DFT results

DFT-r2SCAN run on Y5SbSe4 (Immm) finished: crystal density = 5.83 g/cm^3, signed distance to the hull of all other phases (positive above) = 12 meV atom⁻¹, cohesive energy = 5.21 eV atom⁻¹, density of states at the Fermi energy = 0.48 per eV per atom
r2SCAN+rVV10 run on ZnInAlS4 (I-4) finished: crystal density = 3.57 g/cm^3, signed distance to the hull of all other phases (positive above) = 22 meV atom⁻¹, cohesive energy = 3.92 eV atom⁻¹
r2SCAN+rVV10 run on RbHgCl3 (Pnma) finished: crystal density = 4.08 g/cm^3, signed distance to the hull of all other phases (positive above) = 65 meV atom⁻¹, cohesive energy = 2.51 eV atom⁻¹
r2SCAN+D4 run on Bi4GeSe4 (P-3m1) finished: crystal density = 7.75 g/cm^3, signed distance to the hull of all other phases (positive above) = 63 meV atom⁻¹, density of states at the Fermi energy = 0.07 per eV per atom
DFT-r2SCAN run on Al2Te3 (Cc) finished: crystal density = 4.43 g/cm^3, signed distance to the hull of all other phases (positive above) = 15 meV atom⁻¹, cohesive energy = 3.35 eV atom⁻¹; vs measured: Al2Te3 (disordered-vacancy wurtzite type, P63mc): density = 4.54 g/cm³; Al2Te3 (phase not stated): cohesive energy = 3.36 eV per atom (heats of formation)
r2SCAN+U run on Y2V2O7 (P-1) finished: crystal density = 4.07 g/cm^3, signed distance to the hull of all other phases (positive above) = 79 meV atom⁻¹
DFT-r2SCAN run on zinc-blende CaS finished: crystal density = 1.93 g/cm^3, signed distance to the hull of all other phases (positive above) = 319 meV atom⁻¹, cohesive energy = 4.66 eV atom⁻¹; vs measured: CaS (Fm-3m): cohesive energy = 925 kJ/mol (heats of formation); CaS (oldhamite, cubic, Fm-3m): density = 2.58 g/cm³
DFT-r2SCAN run on ThMg16Al12 (I-43m) finished: crystal density = 2.71 g/cm^3, signed distance to the hull of all other phases (positive above) = 15 meV atom⁻¹, cohesive energy = 2.70 eV atom⁻¹, density of states at the Fermi energy = 0.42 per eV per atom
DFT-r2SCAN run on Y2O2Se (P-3m1) finished: crystal density = 5.54 g/cm^3, signed distance to the hull of all other phases (positive above) = -87 meV atom⁻¹, cohesive energy = 6.71 eV atom⁻¹
DFT-r2SCAN run on Fe3Ir8 (C2/m) finished: crystal density = 18.77 g/cm^3, signed distance to the hull of all other phases (positive above) = 27 meV atom⁻¹, cohesive energy = 6.55 eV atom⁻¹, density of states at the Fermi energy = 0.68 per eV per atom
DFT-r2SCAN run on Sb2AsS2 (C2/m) finished: crystal density = 4.98 g/cm^3, signed distance to the hull of all other phases (positive above) = -5 meV atom⁻¹, cohesive energy = 2.98 eV atom⁻¹; vs measured: density = 5.21 g/cm³ (pääkkönenite, X-ray density)
DFT-r2SCAN run on Nb2Mo2C3 (C2/m) finished: crystal density = 8.09 g/cm^3, signed distance to the hull of all other phases (positive above) = 40 meV atom⁻¹, cohesive energy = 7.09 eV atom⁻¹, density of states at the Fermi energy = 0.47 per eV per atom
r2SCAN+rVV10 run on Fe6Ga (R-3m) finished: crystal density = 8.14 g/cm^3, signed distance to the hull of all other phases (positive above) = 5 meV atom⁻¹, cohesive energy = 4.73 eV atom⁻¹, density of states at the Fermi energy = 0.42 per eV per atom
r2SCAN+rVV10 run on Na5WO4N (Cmc2_1) finished: crystal density = 4.25 g/cm^3, signed distance to the hull of all other phases (positive above) = -10 meV atom⁻¹, cohesive energy = 4.49 eV atom⁻¹
r2SCAN+rVV10 run on AgMg2InSe4 (Pmn2_1) finished: crystal density = 4.54 g/cm^3, signed distance to the hull of all other phases (positive above) = 18 meV atom⁻¹, cohesive energy = 3.50 eV atom⁻¹
DFT-r2SCAN run on Al6C3N2 (R-3m) finished: crystal density = 3.15 g/cm^3, signed distance to the hull of all other phases (positive above) = 58 meV atom⁻¹, cohesive energy = 5.58 eV atom⁻¹; vs measured: density = 3.04 g/cm³